Within hybrid DFT (HSE06), Y_{Mo} in molybdenum(VI) oxide-II (space group P2₁/m) (1 in 8) (remark: doubtful: it includes the strain energy of another functional's geometry) is found to have a substitution energy of 1.91 eV.
Within hybrid DFT (HSE06), Zn substituting for Mg (4-fold site) in Mg2Ge3O8 (space group P63mc) (1 in 4) is found to have a substitution energy of 2.46 eV.
Y_{Zr} in Rb₂ZrCl₄Br₂ (space group C2/m) (1 in 4) was studied in DFT-PBEsol (remark: doubtful), where its substitution energy equals 1.05 eV.
Within TM, Ru_{Ta} in ditantalum nitride (space group P3̄1m) (1 in 18) (remark: doubtful: it includes the strain energy of another functional's geometry) is found to have a substitution energy of 2.09 eV.
Au_{In} in ε-indium(III) sulfide (1 in 12) was studied in DFT (r2SCAN), where its substitution energy equals 2.85 eV.
In_{Ge} (8-fold site) in Sr₅Ge₃ (space group I4/mcm) (1 in 12) was studied in DFT (r2SCAN), where its substitution energy equals 0.52 eV.
Zn_{In} (site 2 of 3) in PtIn₅ (space group Fmmm) (1 in 20) was studied in DFT-PBEsol, where its substitution energy equals 0.22 eV.
F_{O} in Zn₂BiSbO₆ (space group R3̄) (1 in 18) was studied in DFT-PBEsol, where its substitution energy equals 0.12 eV.
Within rev-vdW-DF2, Ta substituting for Nb (site 5 of 5) in Nb2AsP (space group C2) (1 in 16) (remark: doubtful: it includes the strain energy of another functional's geometry) is found to have a substitution energy of 0.17 eV.
Bi substituting for Ca (next to 5 Br and 1 Cl) in Ca2Br3Cl (space group Pm) (1 in 8) was studied in DFT-PBEsol, where its substitution energy equals 5.63 eV.
Sr_{Ca} in ordered Ba₀.₅Ca₀.₅Te₂ (space group P4/nbm) (1 in 8) was studied in DFT (LDA) (remark: doubtful: it includes the strain energy of another functional's geometry), where its substitution energy equals -0.24 eV.
Within hybrid DFT (HSE06), Pb_{Ga} (site 2 of 2) in CaGa₄O₇ (space group C2/c) (1 in 8) (remark: doubtful: it includes the strain energy of another functional's geometry) is found to have a substitution energy of 4.20 eV.
Mn_{Ti} in Ti₂Pd₅ (space group P1̄) (1 in 8) was studied in DFT (r2SCAN), where its substitution energy equals 0.65 eV.
Within BEEF-vdW, Ge_{O} in B1 barium monoxide (1 in 27) (remark: doubtful: it includes the strain energy of another functional's geometry) is found to have a substitution energy of 7.68 eV.
Nb_{Ti} in anti-CdI2-type dititanium oxide (space group P3̄m1) (1 in 18) was studied in PET-MAD-S 1.6 (machine-learned potential), where its substitution energy equals 1.14 eV.
Within r²SCAN+D3(BJ)-ATM+SOC, Br substituting for Se in CdSe (space group Fm-3m) (1 in 16) (remark: doubtful: it includes the strain energy of another functional's geometry) is found to have a substitution energy of -0.67 eV.
Within SOGGA, P substituting for Sb (next to 4 Ga) in InGa4As2Sb3 (space group Cm) (1 in 9) (remark: doubtful: it includes the strain energy of another functional's geometry) is found to have a substitution energy of -0.33 eV.
N_{O} (2-fold site) in CdPtRh₂O₆ (space group Cmmm) (1 in 24) was studied in DFT (r2SCAN), where its substitution energy equals 2.96 eV.
Within hybrid DFT (HSE06), Nb substituting for Ta (site 5 of 5) in Ta5C2N3 (space group Cm) (1 in 15) is found to have a substitution energy of 0.02 eV.
Within DFT-PBEsol, Zr_{Ti} in TiW₂ (space group Fd3̄m) (1 in 8) is found to have a substitution energy of -0.50 eV.
Within hybrid DFT (HSE06), Mn_{Ga} in β-gallium(II) sulfide (1 in 16) (remark: doubtful: it includes the strain energy of another functional's geometry) is found to have a substitution energy of 0.78 eV.
Ga substituting for In (site 2 of 3) in Ba2AgZn3In4 (space group C222) (1 in 12) was studied in DFT-PBEsol, where its substitution energy equals 0.07 eV.
Within AM05, In_{Mg} in MgLa₂Ir₃Ge₄ (space group P4̄m2) (1 in 4) (remark: doubtful: it includes the strain energy of another functional's geometry) is found to have a substitution energy of 0.35 eV.
Within DFT (r2SCAN), Ti_{Ta} (site 1 of 4) in ordered Ta₁.₆Nb₀.₄C (space group P1̄) (1 in 16) is found to have a substitution energy of -0.22 eV.
N_{S} in manganese(II) sulfide (space group Cmc2₁) (1 in 16) was studied in optPBE-vdW (remark: doubtful: it includes the strain energy of another functional's geometry), where its substitution energy equals 3.48 eV.
Within r²SCAN+SOC, Nb substituting for Ta in Ta2V2C3 (space group P-1) (1 in 10) (remark: doubtful: it includes the strain energy of another functional's geometry) is found to have a substitution energy of 0.07 eV.
Within r²SCAN+SOC, W_{Mo} (site 2 of 4) in TaMo₇ (space group R3̄m) (1 in 28) is found to have a substitution energy of 0.05 eV.
N_{C} in Nb₄AuSiC₂ (space group P6̄m2) (1 in 8) was studied in hybrid DFT (HSE06), where its substitution energy equals -0.56 eV.
Within r²SCAN+SOC, Cd_{Zn} in Sc₄AgZn (space group P4/mmm) (1 in 4) (remark: doubtful: it includes the strain energy of another functional's geometry) is found to have a substitution energy of 0.31 eV.
Br substituting for F (3-fold site) in Rb3LuF6 (space group C2/m) (1 in 18) was studied in r²SCAN+D3(BJ)-ATM, where its substitution energy equals 2.25 eV.
Within r²SCAN+SOC, In_{Ag} in SrAg₃Al₂ (space group P6/mmm) (1 in 18) (remark: doubtful: it includes the strain energy of another functional's geometry) is found to have a substitution energy of -0.05 eV.
Al_{Sn} (site 2 of 3) in La₂Ni₃IrSn₄ (space group C222) (1 in 12) was studied in BEEF-vdW (remark: doubtful: it includes the strain energy of another functional's geometry), where its substitution energy equals -0.17 eV.